formula & space group & system & method & remark & result \\
\hline
W3MoTe8 & P-6m2 & +1.2% uniaxial strain along [11-20] & rev-vdW-DF2 & - & ΔE vs. the undeformed cell 1.320 meV per atom; uniaxial normal stress (compression negative) 1.411 GPa \\
Ni3Fe & C2/m & +1% biaxial strain in the (001) plane & MACE-MPA-0 (machine-learned potential) & - & ΔE vs. the undeformed cell 1.908 meV per atom; average of the two in-plane principal stresses (tension taken as positive) 2.675 GPa \\
Cu2O & Pn-3m & -0.75% uniaxial strain along [001] & LDA+U & - & ΔE vs. the undeformed cell 0.019 meV per atom; uniaxial normal stress (compression negative) -0.082 GPa \\
GdCo₃B₂ & P6/mmm & +1.5% [0001] uniaxial strain & PBEsol & doubtful & ΔE vs. the undeformed cell 1.758 meV per atom \\
MgCdW₂O₆ & Pmn2₁ & -1.2% equibiaxial strain in (010) & PBEsol & - & ΔE vs. the undeformed cell 2.877 meV per atom; average of the two in-plane principal stresses (tension taken as positive) -3.340 GPa \\
Sr₂AlSbO₆ & Fm3̄m & +2.25% [110] uniaxial strain & PET-OMat-S (machine-learned potential) & - & ΔE vs. the undeformed cell 4.741 meV per atom; uniaxial normal stress (compression negative) 5.507 GPa \\
KMnP & P4/nmm & +1.5% biaxial strain in the (001) plane & PET-OMat-S (machine-learned potential) & not the ground state & ΔE vs. the undeformed cell 1.690 meV per atom; average of the two in-plane principal stresses (tension taken as positive) 0.598 GPa \\
tetragonal PbTiO3 & P4mm & +1.6% uniaxial strain along [110] & PET-OMat-S (machine-learned potential) & doubtful: it relaxed to a cell whose proportions differ from the given one's by over 8% & ΔE vs. the undeformed cell 1.781 meV per atom; uniaxial normal stress (compression negative) 2.655 GPa \\
Co₃Cu & I4/mmm & (110)-plane biaxial strain: +1.6%, cell clamped out of plane & PBEsol & doubtful & ΔE vs. the undeformed cell 7.493 meV per atom \\
NaCrO2 & C2/m & -3% biaxial strain in the (001) plane & PET-OMat-S (machine-learned potential) & doubtful & ΔE vs. the undeformed cell 19.94 meV per atom; average of the two in-plane principal stresses (tension taken as positive) -10.37 GPa \\
InGaSSe & R3m & -1.6% equibiaxial strain in (0001) & PBE+D3(BJ) & - & ΔE vs. the undeformed cell 4.370 meV per atom; average of the two in-plane principal stresses (tension taken as positive) -1.702 GPa \\
WMo & Cmmm & -2% equibiaxial strain in (010) & PET-OMat-S (machine-learned potential) & - & ΔE vs. the undeformed cell 19.62 meV per atom; average of the two in-plane principal stresses (tension taken as positive) -10.23 GPa \\
Ru₄Ge₃Si & R3 & +1% equibiaxial strain in (0001) & r2SCAN & - & ΔE vs. the undeformed cell 3.362 meV per atom; average of the two in-plane principal stresses (tension taken as positive) 3.967 GPa \\
cubic Y₂O₃ & Ia3̄ & (001)-plane biaxial strain: +2.4%, cell clamped out of plane & MACE-MPA-0 (machine-learned potential) & - & ΔE vs. the undeformed cell 16.22 meV per atom; average of the two in-plane principal stresses (tension taken as positive) 6.718 GPa \\
Sc2InGaS6 & Cm & +1% biaxial strain in the (001) plane & PET-OMat-S (machine-learned potential) & - & ΔE vs. the undeformed cell 0.988 meV per atom; average of the two in-plane principal stresses (tension taken as positive) 0.701 GPa \\
Al2NP & P3m1 & +2.4% uniaxial strain along [1-100], other dimensions held & PBE & - & ΔE vs. the undeformed cell 4.808 meV per atom; uniaxial normal stress (compression negative) 4.227 GPa \\